DFT results

| Crystal | Theory | Total energy change from the initial state [eV] |
|---|---|---|
| Si: the Si(001) surface with 1 As, 2 P and 2 H added, structure 16ea17 | PBEsol | -1.26 |
| HfO2: monoclinic HfO2 with 2 F and 1 Ti added, and 1 Hf and 1 O removed, structure a8cadb | PBEsol | -0.52 |